DFT results

When NiAs-type IrSn (P6_3/mmc) is calculated with PBEsol + Boltzmann transport with electron-phonon scattering (remark: the same calculation in r2SCAN missed its lab check), the phonon-limited electrical resistivity along a at 295 K is 7.69 micro-ohm cm, the phonon-limited electrical resistivity along c at 295 K is 16.8 micro-ohm cm, the phonon-limited electrical resistivity at 295 K from the direction-averaged conductivity is 9.40 micro-ohm cm and the electron mean free path λ at 295 K, from the ρλ product and the phonon-limited resistivity is 11.3 nm.
When a beryllium-on-zinc substitution in IGZO (ZnInGaO4) (R3m) (chemical potentials referenced to the elemental phases) is calculated with r2SCAN with HSE06 band edges (remark: not checked against measurements), the defect formation enthalpy with the Fermi energy at midgap is -1.75 eV and the equilibrium charge state for a mid-gap Fermi level is 0.00 e.
We ran PBEsol on rescaled r2SCAN geometries on a freestanding 0.78 nm thick membrane with (001) surface orientation, made of moly disilicide (MoSi2) (I4/mmm) (6-atomic-layer slab, both surfaces Si-terminated, unrelaxed spacing of 1.29 Å to the subsurface Mo layer, ordered H adlayer (9.7 atoms/nm²) on the top surface, T = 300 K, transport along [010]) (remark: not checked against measurements) and found that its Sharvin conductance per unit width is 7.48 G₀/nm, its conductance per unit cross-section in the ballistic limit is 0.743 ×10¹⁵ S/m², its specific ballistic conductance (G/A) divided by its bulk value is 6.31 and its σ/σ_bulk (same constant τ) is 3.67.
We ran HSE06 on interstitial arsenic in 3C-carborundum (F-43m) (remark: a lower state may be missing; a further charge may be stable; this method missed its lab check) and found that its minimum stable charge q_min is 0.00 e.
When the Lu-Ni-Ga compound LuNiGa4 (Cmcm) (r2SCAN-relaxed structure, a < c < b) is calculated with r2SCAN + SOC, the ballistic-limit conductance per cross-sectional area, current crossing the (111) plane is 0.539 ×10¹⁵ S/m².
When an In atom (bonded to 5 O at 2.05 to 2.27 Å) in amorphous multicomponent oxide with In, Ga and Zn cations in a mole ratio of 2:1:1 (quenched sample no. 1, free of defects) is calculated with LAK on r2SCAN geometries (remark: such values missed their lab check, which had only other elements; a learned potential made the glass), the ¹¹⁵In quadrupole coupling C_Q (eQV_zz/h) is -270 MHz.
When the third transition state in the aqueous cleavage of the Si-O bond of Si(OSiH3)F2-OSiH3 (a cluster model of SiO2) by acid hydrolysis with H3O⁺ (3 further explicit waters, etchant at 1 mol/L, associative path; at this point: H transfer) is calculated with B3LYP-D4/C-PCM, the d(Si–O) for the bond to the leaving group is 1.635 Å and the magnitude of the imaginary wavenumber is 288 cm⁻¹.
When vacancy-compensated Nd-doped Pca2₁ HfO2, Nd on 6.25% of cation sites and vacancies on 1.56% of O sites ((111)-oriented film, ε = 0% (biaxial), one Hf30Nd2O63 special quasirandom structure, monodomain, x1 along the long cell axis, x3 along P referenced to fluorite) is calculated with r2SCAN (remark: not checked against measurements), the elastic stiffness C11 is 352 GPa, the elastic stiffness C22 is 384 GPa, the elastic stiffness C33 is 383 GPa, the elastic stiffness C23 is 126 GPa, the elastic stiffness C13 is 105 GPa and the elastic stiffness C12 is 136 GPa.
We ran ωB97M-V//r2SCAN+rVV10 on HNEt2 adsorbed on bare Ge(100), with buckled dimers (p(2×2)) (coverage 0.78 per nm², intact) (remark: the same calculation in r2SCAN+rVV10 missed its lab check) and found that its adsorption energy (negative if bound) is -1.74 eV.
When an O atom (bonded to 2 Ga and 1 Zn at 1.85 to 1.99 Å) in gallium zinc oxide (amorphous, 2 Ga per 1 Zn) (quenched sample no. 1, free of defects) is calculated with LAK on r2SCAN geometries (remark: such values missed their lab check; a learned potential made the glass), the oxygen-17 quadrupolar coupling C_Q is 4.23 MHz.
We ran r2SCAN ΔSCF on r2SCAN+rVV10 geometries on a C atom (in CH3; bonded to 3 H, and to Si of the surface) of reacted AlMe3 (split into C2H6Al (on O) and CH3 (on Si)) on a-SiO2 with OH coverage of 4.1 nm⁻² (surface coverage 0.69 nm⁻²) (remark: not checked against measurements; one small patch, and a learned potential made the glass; the surface is metastable, as it has a lower form; other products may be lower) and found that its C 1s binding energy shift relative to C bonded to 3 H and Al in gas-phase trimethylaluminum is 1.11 eV, its initial-state shift ΔE_init(C 1s) relative to C bonded to 3 H and Al in a free AlMe3 molecule is 1.59 eV and its final-state (screening) part of the C 1s shift (relative to C bonded to 3 H and Al in gaseous AlMe3) is -0.48 eV.
We ran r2SCAN on HSE06 geometries on In on Al's site in α-Al2O3 (R-3c) (charge -1, spin 1/2, about C3 symmetry, nucleus: O with 4 Al at 1.86 to 1.99 Å, 3.12 Å from the atom with the most spin, mean of 3 alike) (remark: this charge is never the stable one; in a test radical the isotropic part was over 25% off the all-electron value) and found that its ¹⁷O isotropic hyperfine coupling constant is -30.1 MHz and its oxygen-17 anisotropic hyperfine constant b, defined by A∥ = a + 2b is -2.09 MHz.
When the first transition state in the aqueous cleavage of the Si-N bond of Si(NHSiH3)(OSiH3)(OH)-NHSiH3 (a cluster model of silicon oxynitride) by water (helped by H3PO4) (3 further explicit waters, etchant at 1 mol/L, associative path; at this point: Si-O forms) is calculated with B3LYP-D4/C-PCM, the d(Si–N) for the bond to the leaving group is 1.827 Å, the magnitude of the imaginary wavenumber is 86 cm⁻¹, the forming Si–O bond distance is 2.442 Å and the angle between the incoming and leaving groups at the reaction center is 75 deg.
We ran r2SCAN molecular dynamics on the recoil ejection of Mo from the surface of Mo(110), with half a layer of O in threefold hollows (2×1) (kick along the outward normal to the Mo atom, which has 10 Mo-Mo and 1 Mo-O bonds to the surface and lies 1.20 Å below the highest atom, 1.12 nm² cell at 0 K, one trajectory after a recoil of 9.246 eV) and found that its potential energy change at 13.78 fs is 1.29 eV, its potential energy change at 25.75 fs is 2.29 eV, its potential energy change at 41.68 fs is 3.85 eV, its potential energy change at 59.28 fs is 4.71 eV, its potential energy change at 77.28 fs is 5.57 eV and its potential energy change at 98.28 fs is 6.47 eV.
When an O atom (bonded to 2 In and 1 Zn; to 2 In and 2 Zn without the defect; 1.64 Å from the defect) at interstitial H (charge -1; as a hydroxyl; nearest metals In at 2.6 Å, In at 2.8 Å, Zn at 2.8 Å, In at 2.9 Å and Zn at 3.0 Å) in amorphous multicomponent oxide with In, Ga and Zn cations in a mole ratio of 4:2:3 is calculated with r2SCAN (remark: not checked against measurements; a learned potential made the glass; it may ionize in a larger cell; metals trap two of the electrons, and in HSE06 such forms are almost never as stable as charge +1; without the cell's charged background, about 0.2 eV higher per unit of positive charge; with the core hole its sign may differ), the initial-state O 1s core-level binding energy shift relative to the O average in the defect-free film is -0.60 eV and the initial-state O 1s core-level shift (CLS) from the same atom's binding energy in the pristine structure is -0.96 eV.
We ran ωB97M-V//ωB97X-D3(BJ) on the gas-phase dissociation AlCl3(CO)⁺ → AlCl2(CO) + Cl⁺ (remark: not checked against measurements) and found that its dissociation energy at 0 K is 7.25 eV.
We ran HSE06 on r2SCAN geometries on an O atom (bonded to 2 In and 2 Zn; 2.86 Å from the defect) at an O vacancy (charge +2; the missing O was bonded to 4 In; nearest metals In at 1.7 Å, In at 2.1 Å, In at 2.3 Å, In at 2.5 Å and Zn at 3.2 Å) in amorphous multicomponent oxide with In, Ga and Zn cations in a mole ratio of 5:1:6 (remark: such values missed their lab check; a learned potential made the glass; includes a lasting rearrangement of the glass) and found that its oxygen-17 quadrupolar coupling C_Q is 2.12 MHz.
We ran r2SCAN on substitutional F at the O site in a-InGaZnO with In:Ga:Zn = 1:4:1 (charge +1, as a fluoride ion, with F bonded to Ga at 1.92 Å, Ga at 1.96 Å, Zn at 2.42 Å) (remark: a learned potential made the glass) and found that its highest defect-mode frequency in the harmonic, fixed-host approximation is 416 cm⁻¹ and its net atomic charge of that F from Bader analysis is -0.78 e.
We ran PBEsol (partly with r2SCAN force constants) + T-matrix on a zinc-on-aluminum substitution in aluminium nitride (AlN) (charge state -1) (remark: not checked against measurements; the defect's scattering is probably a little low; a weak resonance can come from the cell's size) and found that its resonant frequency of phonon–defect scattering is 4.6 THz.
We ran r2SCAN-D4//ωB97X-D3(BJ) on the gas-phase dissociation Si(allyl)F3 → Si(allyl)F2 + F (remark: not checked against measurements) and found that its BDE(0 K) is 6.55 eV.
We ran r2SCAN + T-matrix and Boltzmann transport on an antimony-on-germanium substitution in zinc-blende Ge0.5Si0.5 (F-43m) (ordered cell, defect charge +1, scattering by free carriers not included) (remark: this method missed its lab check on dopants that give free carriers; the real, disordered material conducts heat much less well) and found that its lattice contribution to the thermal conductivity at 300 K with 1 × 10¹⁷ defects per cm³ is 128 W/(m K), its kL (300 K, defect conc. 1e18 cm⁻³) is 126 W/(m K), its phonon thermal conductivity at 300 K and a defect density of 1 × 10¹⁹ cm⁻³ is 116 W/(m K), its κL at 300 K with 1 × 10²⁰ defects/cm³ is 75.0 W/(m K) and its κ_lat(300 K) at a defect concentration of 1×10²¹ cm⁻³ is 30.9 W/(m K).
We ran B3LYP-D4/C-PCM on the reaction in which HF2⁻ cleaves the Hf–N bond of Hf(OH)3-NH2, a model fragment of an oxidised hafnium nitride surface, in an aqueous medium (3 extra explicit H2O, [etchant] = 1 M, incoming ligand coordinates to the metal first) (remark: this method missed its lab check; the metal has fewer neighbors than in many solids, so may react far more easily than its film; the metal may hold too few waters; ωB97M-V's barriers on metals are below measured ones) and found that its G(top) − G(bottom) at 25 °C for the two points that set the ωB97M-V barrier is 50.8 kJ mol⁻¹.
When gaseous MoCp2H⁺ (triplet, cation of: bis(cyclopentadienyl)hydridomolybdenum) is calculated with ωB97X-D3(BJ), the zero-point energy is 4.883 eV.
When Al-terminated γ-TiAl(110) bearing a NH adlayer (slab cell with a surface area of 1.37 nm²) is calculated with optB88-vdW//rev-vdW-DF2 (remark: not checked against measurements; the surface itself rearranges; may be far too high, as forms that rebuild the surface were set aside), the integral formation energy per adsorbate at 15.3 nm⁻², NH3(g)/H2(g) references is -0.91 eV.